First-principles data

Ag_i in baddeleyite-type hafnium dioxide (total magnetic moment 1 μB for q = +2 and 0 μB for q = +1) was studied in HISS (remark: the host also self-traps holes; such values missed their lab check), where its vertical emission energy if radiative (hole capture at charge +1) equals 0.41 eV and its vertical photoionization energy (hole release from charge +2) equals 3.61 eV.